First-principles data

## trigonal Sn₇Ge₆Si₃ (space group P3m1, #156)
HISS results
near-Fermi-level density of states (DOS, window half-width ≈ 0.4 eV): 0.083 states/eV per atom

## orthorhombic nickel monosilicide (NiSi) (space group Pmmn, #59), point defect Al_{Si}, with 12.5% aluminum
DFT-PBEsol results
near-Fermi-level density of states (DOS, window half-width ≈ 0.4 eV): 0.221 states/eV per atom

## monoclinic TiHf₇C₈ (space group C2/m, #12), neutral point defect Ti_{Hf} (site 1 of 4), 32-atom supercell
DFT (LDA) results
near-Fermi-level density of states (DOS, window half-width ≈ 0.4 eV): 0.157 states/eV per atom

## tetragonal Co₂FeMn (space group P4/mmm, #123), point defect Ni_{Fe}, with 25% nickel
DFT-PBEsol results
near-Fermi-level density of states (DOS, window half-width ≈ 0.4 eV): 0.914 states/eV per atom
spin polarization near the Fermi level: 9.02 %
total magnetic moment per cell: 32.48 μ_B
max. atomic spin moment m_s: 2.793 μ_B

## tetragonal RuCoV₂ (space group P4/mmm, #123)
LDA (VWN) results
near-Fermi-level density of states (DOS, window half-width ≈ 0.4 eV): 1.347 states/eV per atom
spin polarization near the Fermi level: 13.75 %
max. atomic spin moment m_s: 1.219 μ_B

## HfTa3C2 (space group P63/mmc), neutral Hf vacancy, 48-atom cell
DFT-HSE06 results
near-Fermi-level density of states (DOS, window half-width ≈ 0.4 eV): 0.401 states/eV per atom

## HfFeP (space group Pnma)
TM results
near-Fermi-level density of states (DOS, window half-width ≈ 0.4 eV): 0.655 states/eV per atom

## Au (space group Im-3m), Ge substituting for Au, 1 in 32
r²SCAN+SOC results
near-Fermi-level density of states (DOS, window half-width ≈ 0.4 eV): 0.285 states/eV per atom

## triclinic TiHf₂Te₉ (space group P1̄, #2)
rVV10 results
near-Fermi-level density of states (DOS, window half-width ≈ 0.4 eV): 0.375 states/eV per atom
E_mix (ref. HfTe₃ and TiTe₃, both P21/m): 4.066 meV/atom

## tetragonal ZnRh₃La₂Ge₄ (space group P4̄m2, #115)
optB88-vdW results
near-Fermi-level density of states (DOS, window half-width ≈ 0.4 eV): 0.616 states/eV per atom

## Cu2C3S3 (space group P-1), Ga substituting for C (site 1 of 3), 1 in 12
r²SCAN+SOC results
near-Fermi-level density of states (DOS, window half-width ≈ 0.4 eV): 0.239 states/eV per atom

## hexagonal Ru₂B₃ (space group P6₃/mmc, #194), point defect Pd_{Ru}, substituted fraction x = 1/16
DFT-PBEsol results
near-Fermi-level density of states (DOS, window half-width ≈ 0.4 eV): 0.235 states/eV per atom

## orthorhombic molybdenum diphosphide (MoP₂) (space group Cmc2₁, #36)
DFT-r2SCAN results
near-Fermi-level density of states (DOS, window half-width ≈ 0.4 eV): 0.158 states/eV per atom

## tetragonal AlPdPt₆ (space group P4/mmm, #123), point defect Co_{Pd}, substituted fraction x = 1/4
DFT-r2SCAN results
near-Fermi-level density of states (DOS, window half-width ≈ 0.4 eV): 0.846 states/eV per atom
spin polarization near the Fermi level: -3.27 %
total magnetic moment per cell: 3.304 μ_B
max. atomic spin moment m_s: 2.340 μ_B

## orthorhombic GaZn₃Ca (space group Fmm2, #42)
optB88-vdW results
near-Fermi-level density of states (DOS, window half-width ≈ 0.4 eV): 0.410 states/eV per atom

## rock-salt columbium carbide, point defect Cl_{C}, substituted fraction x = 1/16
DFT-PBEsol results
near-Fermi-level density of states (DOS, window half-width ≈ 0.4 eV): 0.328 states/eV per atom